Computed values

triclinic Ba1 Cr2 O14 P4 in P1̄ | PBE+U | lattice constant a: 6.238 Å | lattice constant b: 6.288 Å | lattice constant c: 7.949 Å
tetragonal Co1 Cu1 Ti2 in P4/mmm, -2% strain applied along the [100] axis | DFT (r2SCAN) | volume: 13.4 Å³ per atom
cubic Ge1 Ru1 in Pm3̄m, same cell size and shape as RuSi | DFT-PBEsol | bulk modulus: 362 GPa
hexagonal Al2 Co1 Zr6 in P6̄2m, +3% strain applied along the [112̄0] axis | DFT-PBEsol | mean transverse strain: -0.825 %
rhombohedral B2 S6 Sc1 Y1 in R3̄ | DFT (r2SCAN) | calculated smallest direct gap: 2.373 eV
hexagonal Bi2 Cl2 Sb1 Ta1 in P6̄m2 | PET-OMat-S (machine-learned potential) (remark: doubtful: it includes the strain energy of another functional's geometry) | formation energy: -0.11 eV per atom
HT-clinoenstatite MgSiO₃, +1.5% isotropic strain within the (001) plane | HSE06@PBE | calculated smallest direct gap: 6.436 eV; vs measured: unstrained MgSiO3 (enstatite, Pbca): band gap = 8.8 eV (300 K, normal-incidence specular reflectance)
Nb1 S1 Se1, ultrathin sheet | GFN1-xTB (tight binding) (remark: without LO-TO splitting) | highest zone-center phonon: 327 cm⁻¹